Ag$_4$HgGe$_2$S$_7$ in Cc by HSE => calculated band gap 1.6 eV
TbCuGe in P63mc, (10-12) surface by the study of a molecule's splitting in DFT (r²SCAN, on a path from the gas that only a learned potential relaxed) (remark: on the first side of (10−12)) => barrier to splitting gaseous H2 in r2SCAN 0 eV
Sr$_3$AlSb$_3$ in Cmce by HSE06 with spin-orbit coupling => calculated band gap 0.8 eV [measured: band gap = 0.7 eV]
Mg$_2$TeSe in R3m, Bi-on-Se substitution by r²SCAN+rVV10, against HSE06's band edges => defect's donor level, below the conduction-band bottom 2.12 eV, defect's acceptor level, above the valence-band top 1.40 eV, defect's deepest level, from the nearer band edge 1.23 eV, peak of the defect's emission 0.97 eV, defect's classical barrier to capture 0.56 eV